{"formula": "amorphous SiO2 with 4.1×10¹⁴ OH/cm²", "case": "reaction O-H* + Ru(acac)2(CO)2 → O-Ru(acac)(CO)2* + Hacac (Ru(acac)2(CO)2 = bis(acetylacetonato)dicarbonylruthenium), 1.45 nm² cell, gas at 10 Pa", "xc": "transition-state theory on rev-vdW-DF2//r²SCAN+rVV10", "remark": "this method missed its lab check on sticking probabilities; an approximate top, which may be no true saddle; crowded by its periodic images; one patch of a glass that a learned potential made; the product can fall back, so it assumes a further step that takes 1 s; the saddle may be that of another motion; the slab has a lower form", "log10 of the net rate per site in s⁻¹, ignoring competing reactions (150 °C)": -8.6, "log10 of the net rate per site in s⁻¹, ignoring competing reactions (250 °C)": -7.4, "log10 of the net rate per site in s⁻¹, ignoring competing reactions (350 °C)": -5.9, "log10 of the net rate per site in s⁻¹, ignoring competing reactions (450 °C)": -4.9}
{"formula": "gaseous NbI2", "case": "name: niobium diiodide", "xc": "binary-encounter-Bethe (BEB) theory on Hartree-Fock orbitals with an ωB97M-V threshold", "remark": "not checked against measurements; Hartree-Fock's electronic state may differ from DFT's", "total electron-impact ionization cross section at 70 eV [Å²]": 15.1, "total electron-impact ionization cross section at 100 eV [Å²]": 13.9, "total electron-impact ionization cross section at 200 eV [Å²]": 10.2, "total electron-impact ionization cross section at 500 eV [Å²]": 5.67, "total electron-impact ionization cross section at 1000 eV [Å²]": 3.36}
{"formula": "rutile TiO2 with 1 Sn for Ti in 8 formula units", "case": "(101) film clamped to the lattice of IrO2, space group P-1, the ideal rutile cell's axes, single domain at 0 K and fixed strain", "xc": "PBEsol", "remark": "the same calculation in r2SCAN+rVV10 missed its lab check; for one orientation of the dopants; undoped rutile TiO2 comes out much too soft", "permittivity between fields of ±1 MV/cm (normal to the film)": 251, "polarization induced by 1 MV/cm (normal to the film) [μC/cm²]": 22.14, "energy density stored at 1 MV/cm (normal to the film) [J/cm³]": 6.37}
{"formula": "CH2CHCHCHCCH adsorbed on Al-terminated θ-CuAl2(001)", "xc": "rev-vdW-DF2", "remark": "this method missed its lab check on binding energies", "harmonic free energy of adsorption at 10 Pa (200 °C) [eV]": -1.61, "harmonic free energy of adsorption at 10 Pa (300 °C) [eV]": -1.28, "harmonic free energy of adsorption at 10 Pa (400 °C) [eV]": -0.96}
{"formula": "free-standing (110) slab of cubic (Fm-3m) HfO2 with 5 cation layers", "case": "bare, held to its symmetry", "xc": "HSE06 on r²SCAN+rVV10 geometries", "remark": "this method missed its lab check; keeps its phase only while its symmetry is held; the k-mesh can miss a band edge", "ionisation energy (from the bulk band edge, mean of both faces) [eV]": 6.23}
{"formula": "isolated neutral Co–Cu diatomic system", "case": "lowest electronic state found, relative to the separate atoms", "xc": "scalar-relativistic r²SCAN", "remark": "not checked against measurements", "interaction energy (0.25 Å apart) [eV]": 8298.1, "interaction energy (0.3 Å apart) [eV]": 5368.8, "interaction energy (0.35 Å apart) [eV]": 3670.5, "interaction energy (0.4 Å apart) [eV]": 2528.9, "interaction energy (0.45 Å apart) [eV]": 1727.3, "interaction energy (0.5 Å apart) [eV]": 1205.8}
{"formula": "zincblende boron nitride", "case": "O at the N position (O_{N}), with the pure elements as reservoirs", "xc": "rev-vdW-DF2 with HSE06 band edges", "remark": "not checked against measurements", "formation energy with Fermi level in mid gap [eV]": -0.12, "most stable charge with Fermi level in mid gap [e]": 1}
{"formula": "Ta(C2H5)(CH3)3Cl adsorbed on Al-terminated Al3Ta(110)", "xc": "rev-vdW-DF2", "net Bader charge on the adsorbate [e]": -1.95, "work function change on adsorption (one adsorbate per 1.4 nm²) [eV]": -0.30, "highest harmonic wavenumber of the adsorbate [cm-1]": 3008}
{"formula": "the reaction Rh(C2H4)2(acac)(g) + 3 (CH3)2NNH2(g) → Rh(s) + 3 CH3NCH2(g) + 2 C2H4(g) + 3 HCN(g) + 2 CO(g) + 13/2 H2(g)", "case": "acac: acetylacetonate", "xc": "ωB97M-V with measured sublimation enthalpies", "remark": "this method missed its lab check", "reaction enthalpy at 298 K [eV]": 5.84}
{"formula": "W(110) (clean surface)", "case": "reaction HfCp(NMe2)3 → C11H22HfN3* + H* (by C-H scission; HfCp(NMe2)3 = (cyclopentadienyl)tris(dimethylamido)hafnium) at a full inhibitor layer of ethanethiol (bound by EtSH → C2H5S* + ½ H2; 6.1 per nm²), less one molecule per cell,, 1.48 nm² cell", "xc": "r²SCAN+rVV10", "Bader charge of the reacting W atom at the transition state [e]": 0.21, "Bader charge of the reacting C atom at the transition state [e]": 0.36, "Bader charge of the reacting H atom at the transition state [e]": -0.29}
{"formula": "Cu", "sg": "Fm-3m", "case": "Ni migration by the vacancy mechanism, on Cu's site, paired with a vacancy of Cu", "xc": "PBEsol on r²SCAN geometries", "remark": "not checked against measurements", "migration barrier (in all three dimensions) [eV]": 1.18, "top of the highest hop in which the guest moves (above the lowest guest-vacancy pair) [eV]": 1.18, "solute-vacancy binding energy (positive if they attract) [eV]": 0.00}
{"formula": "Co(0001) (clean surface)", "case": "reaction MoCp2H2 → C10H11Mo* + H* (by C-H scission; MoCp2H2 = bis(cyclopentadienyl)dihydridomolybdenum), 0.84 nm² cell, gas at 10 Pa", "xc": "transition-state theory on r²SCAN+rVV10", "remark": "this method missed its lab check on sticking probabilities; a higher saddle may lie on the way; crowded by its periodic images; the adsorbed molecule has a nearly broken bond; with estimated vibrations", "log10 of the prefactor of the reaction from the adsorbed state in s⁻¹ (250 °C)": 12.9, "log10 of the rate constant of the reaction from the adsorbed state in s⁻¹ (250 °C)": 9.9}
{"formula": "the gas-phase dissociative electron attachment e⁻ + Ru(OMe)2 → Ru(OMe) + OCH3⁻", "xc": "r²SCAN-D4//ωB97X-D3(BJ)", "remark": "not checked against measurements", "thermochemical threshold energy at 0 K [eV]": 2.09}
{"formula": "corundum (alumina)", "case": "Mo interstitial defect (Mo_{i}), with the pure elements as reservoirs", "xc": "HSE06", "remark": "a lower state may be missing; an unsure finite-size correction; a hybrid suits this metal reservoir poorly; not checked against measurements", "formation energy with Fermi level at valence band top (charge +6) [eV]": -7.81}
{"formula": "gas-phase reaction TiCl3(NHiPr) → TiCl3(NH2) + propene", "xc": "transition-state theory on PBE0-D3(BJ)", "remark": "not checked against measurements", "log10 of the high-pressure rate constant in s⁻¹ (200 °C)": -15.7, "log10 of the high-pressure rate constant in s⁻¹ (300 °C)": -10.5, "log10 of the high-pressure rate constant in s⁻¹ (400 °C)": -6.7}
{"formula": "CH3C(O)NCH2 + O → CH3C(O)NCH + OH reaction with all species adsorbed on Ru(10-15)", "xc": "harmonic transition-state theory on rev-vdW-DF2", "remark": "this method missed its lab check on barriers", "log10 of the forward rate constant in s⁻¹ (200 °C, per site at unit coverages)": -1.9, "log10 of the forward rate constant in s⁻¹ (300 °C, per site at unit coverages)": 0.6, "log10 of the forward rate constant in s⁻¹ (400 °C, per site at unit coverages)": 2.3, "log10 of the backward rate constant in s⁻¹ (300 °C, per site at unit coverages)": 3.8}